MnFe14Co in Cmmm, -0.5% uniaxial strain along [100] by MEAM (force field) → E_strained − E_unstrained 0.118 meV/atom, uniaxial stress (tension positive) -0.654 GPa
MnAl in Pm-3m, +0.8% biaxial strain in the (001) plane by DFT-PBEsol → D(E) averaged from about 0.2 eV below to about 0.2 eV above EF 1.024 states/eV per atom, mean Fermi velocity ⟨vF⟩ 2.682 10⁵ m/s, spin polarisation near the Fermi level -82.50 %, largest single-site spin moment (m_max) 1.845 Bohr magnetons, E_strained − E_unstrained -0.258 meV/atom, half-trace of the in-plane stress tensor (compression negative) -0.328 GPa; vs observed: unstrained MnAl (τ, P4/mmm): ordered moment 1.94 μB (for Mn)
S2 Se1 Te1 Zn4 in I4̄2m, No. 121 by Stillinger-Weber (force field) → elastic stiffness coefficient c44 41.64 GPa, νH 0.313, longitudinal acoustic velocity (polycrystalline average) 5.140 km s⁻¹, isotropic aggregate VS 2.681 km s⁻¹, ΘD (elastic) 314.8 K
Ag1 La1 Pd4 in F4̄3m, No. 216 by OFR2 → D(E) averaged from about 0.2 eV below to about 0.2 eV above EF 0.776 states/eV per atom
Rh1 Ru1 Zr6 in I4/mmm, No. 139 by BLYP → D(E) averaged from about 0.2 eV below to about 0.2 eV above EF 1.119 states/eV per atom
Ag4 Al1 Ga3 Te8 in P1, No. 1 by DFT-PBEsol → directionally averaged hole effective mass (harmonic mean) 0.628 mₑ
Bi1 Cu1 Fe1 in P4/nmm, No. 129, +0.8% strain applied along the [001] axis by DFT-PBEsol → ⟨ε⊥⟩ -0.212 %
Fe2 Mn1 Ni5 in I4/mmm, No. 139, (001) biaxial strain, ε∥ = -3%, ε⊥ = 0 by MEAM (force field) → E_strained − E_unstrained 28.57 meV/atom, half-trace of the in-plane stress tensor (compression negative) -14.44 GPa
Al1 Ga1 Sb5 Tl3 in Imm2, No. 44 by DFT-r2SCAN → enthalpy of formation -0.02 eV per atom
β-FeB in Pnma by DFT-PBEsol → net spin moment 0.56 Bohr magnetons per atom; vs observed: saturation moment per atom 0.56 μB (FeB type, bulk magnetic measurements)
Li2Ga3AlIn2 in Immm by SevenNet-l3i5 (machine-learned potential) → lowest optical phonon frequency at Γ (imaginary shown as negative) -31.81 cm⁻¹
In2 Li1 Sc1 in P4/mmm, No. 123 by DFT-PBEsol → atomic volume 20.3 Å3/atom
δ-vanadyl phosphate, -1% strain applied along the [001] axis by DFT-PBEsol → average electron effective mass 2.42 mₑ
Ge1 Ir2 Ni2 Si1 in P4mm, No. 99 by DFT-HSE06 → enthalpy of formation -0.38 eV per atom
Cr1 Fe3 Se4 in P4̄3m, No. 215 by DFT-PBEsol (remark: doubtful) → net spin moment 0.98 Bohr magnetons per atom
Se in P-1, at 1 GPa by r2SCAN+D3(BJ) → median optical transition energy 3.782 eV
Ca2 Ga3 La1 Pd1 Pt2 in Amm2, No. 38 by DFT-r2SCAN → atomic volume 20.5 Å3/atom
Co2 Mg1 Ta1 in Fm3̄m, No. 225 by DFT-r2SCAN → reflectivity R(λ = 589 nm) 53.08 %, real part of the complex refractive index at 589 nm 4.705, k at 589 nm 2.750, real part of the complex refractive index at 193 nm 1.022, k at 193 nm 1.849
Co5 Ni3 Pt2 in Amm2, No. 38, +6.75% [010]/[001] shear strain by DFT-HSE06 → net spin moment 1.35 Bohr magnetons per atom
Cr1 F2 O1 in C2/c, No. 15 by DFT-HSE06 → largest single-site spin moment (m_max) 2.325 Bohr magnetons
Hf2 Pt1 S2 Se4 in Cm, No. 8, -1% strain applied along the [001] axis by HSE06+D3(BJ) → average electron effective mass 1.27 mₑ
Co2Fe2PtNi3 in I4mm by PET-OMat-S (machine-learned potential) → enthalpy of formation -0.07 eV per atom
CoPt7 in Fm-3m by r2SCAN+SOC (remark: doubtful: the run may have ended in a false, metastable or unconverged electronic or spin state) → D(E) averaged from about 0.2 eV below to about 0.2 eV above EF 1.250 states/eV per atom, largest single-site spin moment (m_max) 2.262 Bohr magnetons, largest single-atom μ_orb (magnitude) 0.069 Bohr magnetons
Fe1 Pt3 in P4/mmm, No. 123 by DFT-PBEsol (remark: not the ground state) → density ρ 18.75 g cm⁻³, mean nearest-neighbour distance 2.647 Å, a 2.724 Å, unit-cell parameter c 7.651 Å, average nearest-neighbor distance at the 12-coordinate Fe site 2.656 Å; vs observed: Fe1 Pt3 (isoferroplatinum, Pm-3m): density 18.42 g/cm³ (calculated from X-ray cell)